Q: What does HSE06-D3(BJ)//r2SCAN+rVV10 give for the reaction Y* + F* + SiCl4(g) → YCl* + SiFCl3(g) at a top Y atom (originally bonded to 8 F) on YF₃ (010) (lateral cell area of 1.66 nm²) (remark: not checked against measurements)?
A: The ΔE_uptake of the ligand is -0.43 eV.